{"compound": "Pr3Au3Sb4", "space_group": "I-43d", "method": "r2SCAN+rVV10 shifted to the HSE06 gap", "remark": "4f levels left out", "long-wavelength refractive index": 4.64, "ε∞": 21.5, "index of refraction at 589 nm": 4.60, "absorption threshold for vertical transitions at α = 1 μm⁻¹ [eV]": 1.16, "computed absorption onset relative to the band gap [eV]": 0.30, "absorption threshold for vertical transitions at α = 10 μm⁻¹ [eV]": 1.55}
{"compound": "Tl2CeSnTe4", "space_group": "P2/m", "method": "r2SCAN+rVV10", "thallium 6s occupation number per atom": 1.9, "band center ε_6s − EF of occupied Tl states [eV]": -4.73, "thallium 6p occupation number per atom": 1.1, "cerium 5d occupation number per atom": 2.0, "cerium 4f occupation number per atom": 1.0, "band center ε_4f − EF of occupied Ce states [eV]": -0.32}
{"compound": "Ca2LaSbO6", "space_group": "R-3", "method": "r2SCAN shifted to the HSE06 gap", "absorption threshold for vertical transitions at α = 1 μm⁻¹ [eV]": 6.05, "computed absorption onset relative to the band gap [eV]": 0.41, "absorption threshold for vertical transitions at α = 10 μm⁻¹ [eV]": 6.22, "coefficient of direct absorption for 589 nm light [per μm]": 0.00, "photovoltaic efficiency limit of a 0.5 μm film from direct optical transitions [%]": 0.0}
{"compound": "Na2NdBiS4", "space_group": "P2/m", "method": "HSE06 hybrid DFT", "remark": "4f levels left out", "computed Eg [eV]": 2.61}
{"compound": "WPd4Au", "space_group": "Pmmm", "method": "r2SCAN meta-GGA", "interband contribution to ε2 at 0.5 eV": 56, "interband contribution to ε2 at 0.75 eV": 46, "interband contribution to ε2 at 1 eV": 47, "interband contribution to ε2 at 1.25 eV": 44, "interband contribution to ε2 at 1.5 eV": 42, "interband contribution to ε2 at 2 eV": 31}
{"compound": "ordered Hf0.5Zr0.5Au2", "space_group": "P4/mmm", "method": "r2SCAN meta-GGA", "average Bader charge of Hf [e]": 1.86, "average Bader charge of Zr [e]": 1.77, "average Bader charge of Au [e]": -0.91}
{"compound": "Y7Ru2Bi2", "space_group": "Imm2", "method": "r2SCAN meta-GGA", "yttrium 4d occupation number per atom": 1.9, "band center ε_4d − EF of occupied Y states [eV]": -1.66, "ruthenium 4d occupation number per atom": 7.6, "band center ε_4d − EF of occupied Ru states [eV]": -1.74, "bismuth 6s occupation number per atom": 1.6, "band center ε_6s − EF of occupied Bi states [eV]": -10.95}
{"compound": "nitronium nitrate (nitrogen(V) oxide)", "space_group": "P63/mmc", "method": "r2SCAN+rVV10", "electron band mass [m_0]": 7.70}